DFT results

According to r²SCAN+SOC, Ir₄Mn [I4/m, no. 87] (remark: not the ground state) has a calculated energy gap of 0.00 eV.

At the HSE06 level, strontium metatantalate [C2/m, no. 12] shows an a of 10.01 Å, a b lattice parameter of 3.865 Å, a cell length c of 7.576 Å, a density ρ of 6.830 g/cm3, an average nearest-neighbor distance ⟨dNN⟩ of 1.943 Å and a β angle of the conventional unit cell of 115.2 °.

According to r²SCAN+rVV10, an As₂CrCuSr(1 0 0) slab [I4̄m2, no. 119] (4.0 Å thick film) has a D(E) averaged from about 0.2 eV below to about 0.2 eV above EF of 0.217 states/eV per atom, a spin polarization near the Fermi level of 100 % and a maximum site-projected spin moment of 3.305 μB.

According to PBEsol, Co₄Ga₂InRu [I4/mmm, no. 139] has a formation enthalpy of -0.04 eV per atom.

At the r²SCAN+D3(BJ)-ATM level, the (100) surface of ZrRuPdGa [I-4m2] (6.3 Å film) shows a workfunction of 4.08 eV.

At the r2SCAN level, the (110) surface of Sr3Bi2O [Cmcm] (7.5 Å film) shows a workfunction of 2.46 eV.

According to WC, an AlCoY₂(1 1 0) slab [P4/mmm, no. 123] (9.6 Å thick film) has a D(E) averaged from about 0.2 eV below to about 0.2 eV above EF of 0.952 states/eV per atom, a spin polarization near the Fermi level of -11.60 % and a maximum site-projected spin moment of 0.850 μB.

At the PET-MAD-S 1.6 (machine-learned potential) level, Cu2SiS2Se [Imm2] shows a V/N of 18.5 Å³ per atom.

At the HSE12 level, a slab cut parallel to the (110) plane of I₃InMn (~8 Å thick, indexed on the ordered crystal's axes) (remark: not the ground state) shows an electron affinity χ of 3.28 eV.

At the r2SCAN level, nickel replacing zinc in PtSrZn [P6̄m2, no. 187] (1 in every 8 substituted) (remark: doubtful) shows a substitution energy E_sub of 0.94 eV.

According to PBEsol, scandium replacing calcium (site 3 of 3) in ordered Sr₀.₂₅Ca₀.₇₅Cu [P3m1, no. 156] (1 in every 12 substituted) has a substitution energy E_sub of 0.42 eV.

At the HSE06 level, an Al₇Zn₂(101̄0) slab [P3̄1m, no. 162] (12.7 Å thick film) shows a calculated energy gap of 0.00 eV.

At the WC level, a BGa₃N₂P₂(112̄0) slab [P3m1, no. 156] (5.0 Å thick film) shows a calculated lowest direct bandgap of 0.970 eV.

According to rev-vdW-DF2+U, indium replacing silicon in O₅SiW [C2/c, no. 15] (1 in every 4 substituted) has a total spin magnetic moment of the cell of 1 μB and a maximum site-projected spin moment of 0.104 μB.

At the HSE06 level, silver replacing mercury in Ga₂HgSe₃Te [P1, no. 1] (1 in every 5 substituted) (remark: doubtful: it includes the strain energy of another functional's geometry) shows a substitution energy E_sub of 1.03 eV.

At the HSE06 level, BaAg6P2 [P4/mmm] shows a D(E) averaged from about 0.4 eV below to about 0.4 eV above EF of 0.173 states/eV per atom.

At the r2SCAN level, Co2HfSi2 [I4/mmm] shows a D(E) averaged from about 0.4 eV below to about 0.4 eV above EF of 0.475 states/eV per atom.

At the PBEsol level, a neutral molybdenum vacancy defect in MoV₃ [Fm3̄m, no. 225] (32-atom simulation cell) shows a D(E) averaged from about 0.4 eV below to about 0.4 eV above EF of 1.368 states/eV per atom.

According to PET-OMat-S (machine-learned potential), ordered InAl₂.₅Ga₀.₅BP₅ [Cm, no. 8] has a bulk modulus B0 of 81 GPa.

According to HISS, a strontium iron niobate(0 1 0) slab [P2₁/c, no. 14] (11.1 Å thick film) (remark: not the ground state) has an ionisation energy of 7.01 eV.

At the PBEsol level, the (11-20) surface of SrCaAu2Zn2 [P-3m1] (6.8 Å film) shows a surface formation energy of 0.93 J/m^2.

At the HISS level, Cd₃PbS₄ [Pm, no. 6] shows a calculated width of the largest electronic gap close to EF of 2.116 eV and a calculated E_LUMO − E_HOMO of 2.116 eV.

According to PBEsol, an AlCOY(112̄0) slab [P6₃mc, no. 186] (3.4 Å thick film) has a calculated energy gap of 1.58 eV.

At the r2SCAN level, neutral interstitial nitrogen in Ir₆MoRh [P6̄m2, no. 187] (24-site supercell, all Δμ = 0 relative to the elemental phases) (remark: doubtful) shows an E_f of 2.48 eV.

At the PBEsol level, an AgInLa₄(1 1 0) slab [P4/mmm, no. 123] (11.1 Å thick film) shows a workfunction of 3.20 eV.

According to r²SCAN+D3(BJ)-ATM, neutral interstitial barium in Au₆Ba₂PdSi [R3̄m, no. 166] (30-atom simulation cell) has a D(E) averaged from about 0.4 eV below to about 0.4 eV above EF of 0.378 states/eV per atom.

According to HSE06, the (10-10) surface of Nb2FeGa3 [P63/mmc] (4.4 Å film) has a calculated energy gap of 0.00 eV.

According to PBEsol, Pt₅W [Cmmm, no. 65] has a D(E) averaged from about 0.4 eV below to about 0.4 eV above EF of 0.886 states/eV per atom.

According to HSE06+D3(BJ), neutral antisite selenium on the tungsten sublattice in S₃SeVW [Imm2, no. 44] (24-atom simulation cell) has a total spin magnetic moment of the cell of 4 μB and a maximum site-projected spin moment of 1.168 μB.

At the HSE06 level, neutral antisite bismuth on the indium sublattice (site 3 of 3) in AuBiIn [P3m1, no. 156] (36-site supercell, all Δμ = 0 relative to the elemental phases) (remark: doubtful: it includes the strain energy of another functional's geometry) shows an E_f of 0.50 eV.

According to PBEsol, a neutral hafnium vacancy defect (site 2 of 2) in C₅Hf₂Nb₂Ti [R3m, no. 160] (40-site supercell, all Δμ = 0 relative to the elemental phases) has an E_f of 7.05 eV.

At the OFR2 level, cadmium replacing copper in CuRbTe₃ [C2/c, no. 15] (1 in every 6 substituted) (remark: doubtful: it includes the strain energy of another functional's geometry) shows a substitution energy E_sub of -0.37 eV.